Within CCSD(T)//ωB97X-D3(BJ), the gas-phase dissociative electron attachment e⁻ + IrMeCl2 → IrMeCl⁻ (rearranged) + Cl (remark: not checked against measurements; a ground state's spin is unsure) is found to have a 0 K thermochemical limit for the reaction of 0.91 eV. Within DFT-r2SCAN, a substitutional C impurity at the O site adjacent to a substitutional C impurity at the O site in alpha-Al$_2$O$_3$ in R$\bar{3}$c (charge -2, C1 symmetry, atom: the defect's C with the longer distance to its nearest Al, with 4 Al and 1 C as neighbours) is found to have an on-site IFC along the stiffest principal axis (rest of the lattice fixed) of 37.2 eV/Å², an on-site force constant along the intermediate principal axis (all other atoms fixed) of 25.2 eV/Å² and an on-site force constant along the softest direction (all other atoms fixed) of 10.8 eV/Å². two H trapped at one O vacancy in amorphous In–Ga–Zn–O with an In:Ga:Zn cation ratio of 3:1:2 (per-site values, averaged) was studied in HSE06 (relaxed in HSE06) + transition-state theory with r2SCAN prefactors (remark: a learned potential made the glass; not checked against measurements; in r2SCAN it would probably ionise first at some sites), where its base-10 logarithm of the transition-state-theory rate (per second) of the lowest-barrier H hop between metal neighbors, q = 0, 100 °C equals 2.5, its base-10 logarithm of the transition-state-theory rate (per second) of the lowest-barrier H hop between metal neighbors, q = 0, 250 °C equals 5.4 and its base-10 logarithm of the transition-state-theory rate (per second) of the lowest-barrier H hop between metal neighbors, q = 0, 400 °C equals 7.0. trigonal Pb$_2$Li$_7$ in P$\bar{3}$m1 (r²SCAN geometry) was studied in PBEsol + Boltzmann transport with a constant mean free path (remark: the same calculation in r2SCAN missed its lab check; so anisotropic that a polycrystal's value can lie far from the mean), where its ordinary low-field Hall coefficient R$_H$ for B ∥ a at 295 K (negative for electrons) equals 9.62 ×10⁻¹⁰ m³/C, its ordinary weak-field Hall coefficient at 295 K with the field along the c axis (negative for electron-like carriers) equals 8.06 ×10⁻¹⁰ m³/C and its ordinary R$_H$ at 295 K (low-field limit, directional average, negative if electron-like) equals 9.10 ×10⁻¹⁰ m³/C. AlCl adsorbed on Ru(0001) (1.02 nm² surface supercell) was studied in RPBE//rev-vdW-DF2 (remark: not checked against measurements; at best metastable in rev-vdW-DF2), where its coverage-averaged adsorption energy at 11.8/nm², per adsorbate, negative when stable equals -2.12 eV. Within HSE06//r2SCAN+rVV10, the reaction O(surface) + Br2(g) → 2 Br(surface) + 1/2 O2(g) on initially bare bixbyite In2O3(111), after replacing 0.6 O per nm² by 2 Br each (1.78 nm² cell) (remark: not checked against measurements) is found to have a mean energy of reaction for building up this coverage from zero of -1.76 eV. H$_3$PO$_4$ attack on a Si(CH$_3$)$_3$-NHSiH$_3$ cluster representing SiCN with Si–N bond rupture in aqueous medium (direct mechanism with no adduct intermediate, 3 additional explicit waters, etchant concentration 1 mol/L) was studied in ωB97M-V/C-PCM//B3LYP-D4 (remark: this method missed its lab check; ωB97M-V's Si-N barriers are far below those from measured etch rates), where its Gibbs free energy barrier at 25 °C (largest rise from the reactants or any preceding minimum) equals 60.9 kJ/mol and its lg(k/s⁻¹) per bond from Eyring theory at 25 °C and c(etchant) = 1 mol/L equals 2.1. The ligand transfer F* + SiHCl(CH3)2 → Cl* + SiHF(CH3)2, which hands Cl to a top Si atom (originally bonded to 3 O and 1 F) on α-cristobalite SiO2(101) with 4.9 F per nm² (1.63 nm² cell) was studied in ωB97M-V//r2SCAN+rVV10 (remark: r2SCAN+rVV10 missed its lab check on barriers), where its E$_a$ from the adsorbed state equals 1.88 eV, its saddle-point energy relative to the separated reactants equals 1.45 eV, its reverse barrier from the adsorbed products equals 1.62 eV and its overall energy barrier, desorption included (largest energy rise from any state to any later state) equals 1.88 eV. Within transition-state theory on optB88-vdW//r2SCAN+rVV10, the reaction NH2* + toluidine → C7H8N* + NH3 (toluidine = p-toluidine) on amorphous Si$_3$N$_4$ with surface densities of 4.3 NH$_2$ and 4.3 NH per nm² (10 Pa gas pressure, 1.16 nm² cell) (remark: r2SCAN+rVV10 missed its lab check on sticking probabilities; crowded by its periodic images; its edge-sharing tetrahedra may be unusually reactive; one patch of a glass that a learned potential made; the slab has a lower form; with estimated vibrations) is found to have a log10 of the surface reaction rate constant relative to the adsorbed state, k in s⁻¹, T = 250 °C of -4.5. Within B3LYP-D4/C-PCM, the first transition state in the aqueous cleavage of the Si-C bond of Si(OH)F2-CH3 (a cluster model of a low-k organosilicate) by OH⁻ (3 further explicit waters, etchant at 1 mol/L, associative path; at this point: Si-O forms and 2 H transfers) is found to have an interatomic distance r(Si-C) for the bond to the departing group of 1.855 angstrom, an imaginary frequency (absolute value) of 107 cm⁻¹, a Si···O distance for the bond being formed of 2.160 angstrom and an entering group–reaction centre–leaving group angle of 85 deg. polar orthorhombic (Pca21) Hf0.5Zr0.5O2 with Gd on 6.25% of the cation sites and compensating vacancies on 1.56% of the O sites ((001) film at +3% biaxial strain, one quasi-random Hf15Zr15Gd2O63 cell, lowest unconstrained path found for polarization reversal in 32 formula units) was studied in HSE06 on r2SCAN+rVV10 geometries (remark: 4f levels left out), where its calculated E$_g$ (at the transition state) equals 4.91 eV. Within binary-encounter-Bethe (BEB) theory on Hartree-Fock orbitals with an ωB97M-V threshold, gaseous Ru(allyl)(CO)3 (name: (allyl)tricarbonylruthenium) (remark: not checked against measurements; Hartree-Fock's electronic state may differ from DFT's) is found to have an electron-impact TICS at 50 eV of 17.5 Å², an electron-impact TICS at 70 eV of 19.2 Å², an electron-impact TICS at 100 eV of 19.4 Å², an electron-impact TICS at 200 eV of 16.2 Å², an electron-impact TICS at 500 eV of 9.89 Å² and an electron-impact TICS at 1000 eV of 6.10 Å². Within r2SCAN+rVV10//rev-vdW-DF2, the dissociation of adsorbed CH$_3$CHCCCH$_2$ into adsorbed CH$_3$CCCCH$_2$ and adsorbed H on the Ru/Si-terminated (110) surface of CsCl-type RuSi (remark: not checked against measurements) is found to have a Δ$_r$E for separately adsorbed species of 0.97 eV. Within ωB97M-V//ωB97X-D3(BJ), the reaction GeH$_2$(C$_2$H$_4$)(g) + e⁻ → GeH(C$_2$H$_4$)⁺(g) + H(g) + 2e⁻ (remark: not checked against measurements) is found to have a 0 K thermochemical limit for the reaction of 9.67 eV. HfCl4 adsorbed on a full inhibitor layer of acetylacetone (enol) (bound by Hacac → C5H7O2* + ½ H2; 3.3 per nm²) on bare Mo(110) slab (1.54 nm² surface unit cell) was studied in r2SCAN+rVV10 (remark: not checked against measurements), where its molecular ΔE$_{ads}$ (negative for binding) equals -0.51 eV. Within ωB97M-V//PBE0-D3(BJ), the gas-phase reaction Cu3I3 → 3 CuI (remark: not checked against measurements; unsure, as CCSD(T) disagrees) is found to have a reaction enthalpy for dissociation at 298 K of 494.3 kJ/mol. Within r2SCAN + a Boltzmann size-effect model, orthorhombic NiSi in Pmmn ((011) top surface, in-plane current perpendicular to [100], single crystal, fully diffuse surfaces, setting with a < b) (remark: not checked against measurements; its bulk resistivity comes from a calculation that missed its lab check) is found to have a ρ(295 K) of a square wire, w = h = 5 nm of 32.5 μΩ-cm, a ρ(295 K) of a square wire, w = h = 10 nm of 20.4 μΩ-cm and a ρ(295 K) of a square wire, w = h = 20 nm of 14.2 μΩ-cm. Within ωB97M(2)//PBE0-D3(BJ), the gas-phase reaction SeH(OMe) → Se + MeOH (remark: not checked against measurements; the products need a change of spin) is found to have a Δ‡H at 298 K (one step) of 166.8 kJ/mol. The reaction Si-CH3 + HCl → Si-Cl + CH4 of one molecule with one Si-CH3 bond in hydrogenated amorphous silicon carbide (SiC:H) with 42% H (modelled as Si40C44H60) (at one 1.89 Å bond picked for a low product, with the attacked Si bonded to 4 C, and the leaving C to 3 H and 1 Si at angles of 104°, 109° and 122° to the bond) was studied in PBE0-D3(BJ) on r2SCAN+rVV10 geometries (remark: barely checked against measurements; the glass is a bond-switching model; probably about 0.2 eV too low, to judge by coupled cluster on molecules; the highest of 2 saddles), where its transition state energy E$_{TS}$ (referenced to the free gas and pristine glass) equals 1.34 eV and its transition-state energy above the molecule's lowest state beside the bond equals 1.69 eV. interstitial fluorine at the Σ = 9 (221)[1$\bar{1}$0] symmetrical tilt grain boundary in RuAl with the CsCl structure (1 solute atom per 0.80 nm²) was studied in DFT-PBEsol (remark: not checked against measurements), where its free-surface minus interface segregation energy per solute atom (Rice-Wang, negative = embrittling), with the solute at its as-cleaved surface site equals -2.31 eV. Within optB88-vdW//r2SCAN+rVV10, the reaction O-H* + HfCp2Cl2 → O-Hf(C5H5)2Cl* + HCl (HfCp2Cl2 = dichlorobis(cyclopentadienyl)hafnium) at a full inhibitor layer of (dimethylamino)trimethylsilane (bound by SiMe3(NMe2) + H* → SiC3H9* + C2H7N; 2.5 per nm²), less one molecule per cell, on OH-terminated amorphous HfO$_2$ (6.7 OH nm⁻²) (1.19 nm² surface unit cell) (remark: not checked against measurements; from a constrained structure, not a true saddle; one patch of a glass that a learned potential made) is found to have a ΔE‡ relative to the separated reactants of 0.30 eV, an activation barrier relative to the adsorbed state of 1.60 eV and a ΔE‡ shift of the TS level by the inhibitor (inhibited − uninhibited, best site on each) of 0.98 eV. (Al, Ta)-codoped t-Hf$_{0.5}$Zr$_{0.5}$O$_2$ (P42/nmc) with dopants on 6.25% and 6.25% of cation sites, respectively (σ = 0, single SQS configuration, Hf$_{14}$Zr$_{14}$Al$_2$Ta$_2$O$_{64}$) was studied in r2SCAN+rVV10 (remark: this method missed its lab check; the tetragonal cell is distorted, and is tetragonal only on average), where its energy relative to the polar orthorhombic Pca2_1 phase equals 17.8 meV per formula unit. Within LAK on r2SCAN geometries, an O atom (bonded to 3 In and 1 Zn; 2.66 Å from the defect) at an O vacancy holding two H (charge +2; as one H on metal and a hydroxyl; the missing O was bonded to 3 In; nearest metals In at 2.1 Å, In at 2.1 Å, In at 2.3 Å, In at 3.4 Å and In at 3.6 Å) in amorphous ternary oxide containing indium and zinc in a mole ratio of 5 to 1 (remark: such values missed their lab check; a learned potential made the glass; includes a lasting rearrangement of the glass) is found to have a NQCC C_Q for ¹⁷O of 1.58 MHz. the gas-phase dissociative ionization e⁻ + SiH(CF3) → Si(CF3)⁺ (rearranged) + H + 2 e⁻ was studied in CCSD(T)//ωB97X-D3(BJ) (remark: not checked against measurements), where its 0 K thermochemical limit for the reaction equals 9.85 eV.